First-principles data

## Sn2ZnLa (P4/nmm)
SevenNet-0 (machine-learned potential) results
remark: without LO-TO splitting
highest zone-center phonon frequency: 150 cm⁻¹

## SnThK2Se2S2 (P2/m)
r2SCAN results
mean electronic relative permittivity: 5.680
long-wavelength refractive index (mean over directions): 2.383

## α-gallium oxide, ε_biax = -3.6% in the (10-10) plane
r2SCAN results
lattice constant c: 12.96 Å
density: 6.729 g/cm³
mean distance to the nearest neighbour: 1.882 Å
shortest distance from O to its first shell of neighbours: 1.871 Å
longest distance from O to its first shell of neighbours: 2.114 Å
strain normal to the (10-10) plane: 3.268 %
experiment: unstrained Ga2O3 (α (corundum type), R-3c): a = 4.979, c = 13.429 Å (297 K, X-ray diffraction); unstrained Ga2O3 (α, R-3c): density 6.44 g/cm³ (X-ray density)

## PdIn2 (I4/mcm)
SevenNet-l3i5 (machine-learned potential) results
volume: 21 Å³ per atom